{"formula": "monoclinic HfO2", "case": "N_O-Zr_Hf, charge 0, spin 1/2, on the O site with 3 Hf at a mean 2.08 Å, about C1 symmetry, nucleus: O with 3 Hf at 2.04 to 2.14 Å, 2.8 Å from the atom with the most spin", "xc": "PBEsol on HSE06 geometries", "remark": "this charge is never the stable one", "isotropic ¹⁷O HFCC [MHz]": -7.06, "uniaxial hyperfine constant b of the oxygen-17 nucleus (A∥ = a + 2b) [MHz]": -7.04, "CQ(¹⁷O) [MHz]": -0.70, "integrated spin magnetization in the atom's Voronoi volume [electrons]": 0.045}
{"formula": "monoclinic ZrO2", "sg": "P21/c", "case": "C_O-La_Zr, charge 0, spin 1/2, on the O site with 4 Zr at a mean 2.21 Å, about C1 symmetry, nucleus: O with 4 Zr at 2.13 to 2.39 Å, 2.63 Å from the atom with the most spin", "xc": "PBEsol on HSE06 geometries", "isotropic ¹⁷O HFCC [MHz]": -8.60, "uniaxial hyperfine constant b of the oxygen-17 nucleus (A∥ = a + 2b) [MHz]": -4.11, "CQ(¹⁷O) [MHz]": -1.25, "integrated spin magnetization in the atom's Voronoi volume [electrons]": 0.028}